First-principles data

[DFT (LDA)] Na2O3Ru (C2/m, monoclinic) (remark: doubtful): enthalpy of formation = -1.70 eV atom⁻¹
[PET-MAD-S 1.6 (machine-learned potential)] Li6SiTe (Pmmm): enthalpy of formation = -0.43 eV atom⁻¹